Simulation summary

r²SCAN0 run on tetragonal sodium gadolinium oxide (NaGdO₂) (No. 141), +3% biaxial strain in the (001) plane finished: calculated E_gap = 6.1 eV
GGA-PBE run on VFe2 (P-3m1) finished: DOS at the Fermi level = 1.342 states/eV per atom, average vF = 2.717 10⁵ m/s, spin polarization around the Fermi energy = 12.41 %, maximum local spin moment = 0.996 μB
r²SCAN run on Tc2Al (I4/mmm), -2.25% uniaxial strain along [001], other dimensions held (remark: without LO-TO splitting) finished: top zone-centre optical mode = 366 cm^-1
LDA run on tetragonal indium aluminum fluoride (InAl₂F₉) (No. 123), at 6 GPa finished: electron effective mass = 0.68 m_0
MS2 run on GaSbSe₃, 2D slab finished: formation energy from the elements = -0.3 eV per atom
PW91 run on trigonal tungsten aluminum nitride (WAlN₂) (No. 156), +1.2% biaxial strain in the (0001) plane finished: DOS within ~0.2 eV of EF = 0.691 states/eV per atom, average vF = 2.357 10⁵ m/s
r²SCAN run on hexagonal lead titanium nitride (PbTiN₂) (No. 187) finished: mean atomic volume = 15 Å^3/atom
PBE0 run on trigonal indium gallium aluminum phosphide (InGaAlP₃) (No. 156) finished: calculated E_gap = 2.5 eV